Calculated properties

formula & space group & case & method & remark & result \\
\hline
HfZrO4 & Pc & C on O's site next to Sc on Hf's site, polar orthorhombic phase, Hf and Zr in alternate (001) planes, charge +1, on the O site with 2 Hf at 2.04 to 2.13 Å and 1 Zr at 2.17 Å, atom: O with 1 C at 1.44 Å, 1 Sc at 2.14 Å and 2 Zr at 2.15 to 2.49 Å, 1.4 Å from the defect & r2SCAN meta-GGA & the ground state's spin is unsure & ground-state q$_{Bader}$(O) -1.23 e; change in O Bader charge relative to the perfect crystal 0.09 e \\
NH$_{2}$/NH-terminated β-Si$_{3}$N$_{4}$(0001) (6.0 and 6.0 nm⁻², respectively) & - & reaction N-H* + SiH3(NsBu2) → N-SiH3* + HNsBu2 (first ligand exchange; NsBu2 = di-sec-butylamido), 1.50 nm² cell & HSE06-D3(BJ)//r2SCAN+rVV10 & - & calculated band gap of the thin slab before the reaction step (surface states included) 4.14 eV; E$_{HOMO}$ − E$_{vac}$ of the slab before the reaction step -4.87 eV; slab ε$_{LUMO}$ referenced to the vacuum level (before reaction) -0.73 eV; calculated E$_{LUMO}$ − E$_{HOMO}$ of the thin slab in the TS configuration (surface states counted) 4.10 eV; calculated gap between the highest occupied and lowest unoccupied levels of the reacted thin slab (surface states included, any gaseous product removed) 4.34 eV; E$_{HOMO}$ − E$_{vac}$ of the slab after the reaction step with any gaseous product removed -5.15 eV \\
Co diffusion along the (10-12)[1-210] symmetric tilt grain boundary in hcp Ru & - & - & GGA-PBEsol & the same calculation in r2SCAN missed its lab check & solute segregation energy from the preferred site in bulk ruthenium (negative for binding) -0.55 eV \\
4H-SiC & P63mc & Cl on C's site next to N on C's site, in its lowest form at each charge & DD-r2SCAN & not checked against measurements & Ω$_{rel}$ for q = +2 with E$_{F}$ at the valence-band maximum 11.5 Å^3; relaxation volume in charge state +2 with the Fermi level at the conduction band minimum 12.5 Å^3; dΔE_f/dε for (001) in-plane biaxial strain (positive in tension), q = +2, ε$_{F}$ = 0 at the VBM -383 meV/%; minimum ∂E$_{form}$/∂ε over orientations, uniaxial tension along [100] with lateral relaxation, charge state +2, Fermi level at E$_{v}$ -294 meV/%; max. dE_f/dε over orientations (uniaxial stress ∥ [100], tensile ε > 0, q = +2, E$_{F}$ = E$_{VBM}$) -66 meV/% \\
gaseous LaCl2(CO) & - & name: carbonyldichlorolanthanum & ωB97M-V//ωB97X-D3(BJ) & not checked against measurements & adiabatic electron affinity 1.14 eV \\
gaseous Hf(OMe)4(PMe3) & - & name: tetramethoxo(trimethylphosphine)hafnium & G0W0@ωB97X-D3(BJ)//ωB97X-D3(BJ) & not checked against measurements & binding energy of the occupied level numbered 19 from the HOMO, degenerate sets counted once 22.6 eV; binding energy of the occupied level numbered 20 from the HOMO, degenerate sets counted once 24.4 eV; binding energy of the occupied level numbered 21 from the HOMO, degenerate sets counted once 29.3 eV \\
fluorinated m-HfO$_{2}$(001) [7.6 bridging F nm⁻², 3.8 O nm⁻² → 2 F each] & - & removal of one surface atom as HfF4(g), 1.05 nm² cell & r2SCAN+rVV10 & not checked against measurements; an upper bound; the starting surface has a lower form & E$_{rem}$, lowest value among the sites found, any ligands sourced from the surface 4.91 eV \\
iridium & Fm-3m, cubic & O_Ir–S_Ir defect pair, with both O and S off-center,, 108-site supercell, 2.73 Å apart, on lattice sites 2.72 Å apart, sharing no host neighbours, O beside 3 Ir, S beside 3 Ir & r2SCAN meta-GGA & - & nearest S–Ir separation 2.28 Å; offset Δr(S) from the lattice site 0.67 Å \\
amorphous InGaZnO_x (In/Ga/Zn molar ratio 1/1/4) & - & O atom (bonded to 1 In, 1 Ga and 2 Zn; 3.42 Å from the defect) at interstitial H (charge +1; as a hydroxyl; nearest metals Zn at 2.3 Å, Ga at 2.4 Å, Zn at 2.5 Å, Ga at 2.6 Å and Zn at 3.1 Å) & LAK on r2SCAN geometries & such values missed their lab check; a learned potential made the glass; includes a lasting rearrangement of the glass & C_Q(¹⁷O) -3.24 MHz \\
a-Ga-Zn-O (cation ratio Ga:Zn = 1:1) & - & O atom (of a hydroxyl; neighbours Ga at 1.86 Å (which has 4 O), Zn at 2.16 Å (4 O), Zn at 2.20 Å (4 O); H at 1.046 Å; 1.05 Å from the defect) at interstitial H (charge -1; as a hydroxyl; nearest metals Ga at 2.3 Å, Zn at 2.4 Å, Zn at 2.6 Å, Zn at 2.7 Å and Zn at 2.9 Å) & HSE06 ΔSCF on r2SCAN geometries & a learned potential made the glass; metals trap two of the electrons; without the cell's charged background, about 0.2 eV higher per unit of positive charge & O 1s chemical shift in binding energy, referenced to the average of all O sites in the defect-free film 1.07 eV \\
a-Ga-Zn-O (cation ratio Ga:Zn = 5:1) & - & O atom (bonded to 2 Ga and 1 Zn; 3.36 Å from the defect) at two interstitial H from a split H2 (charge 0; as one H on metal and a hydroxyl; the metals nearest to either H are Ga at 1.6 Å, Ga at 2.4 Å, Ga at 2.5 Å, Zn at 2.8 Å and Ga at 3.0 Å) & r2SCAN meta-GGA & not checked against measurements; a learned potential made the glass; with the core hole its sign may differ & O 1s binding energy shift in the initial-state approximation, relative to the O mean in the pristine film -0.01 eV; O 1s binding energy shift without final-state effects, relative to the same atom in the absence of the defect 0.10 eV \\
GaN(10-10) with 1 ML of NH$_{2}$ on Ga and 1 ML of H on N (1 ML = one per top-layer atom of that element) & - & C atom (in C2H3O2, which has no bond to the surface; bonded to 2 O and C) of reacted acetic acid (split into C2H3O2 (with no bond to the surface) and H (on N)), coverage 1.01 per nm² & PBEsol ΔSCF on r2SCAN+rVV10 geometries & not checked against measurements; other products may be lower & ΔBE(C 1s) vs. C bonded to 2 O and C in AcOH(g) -3.21 eV \\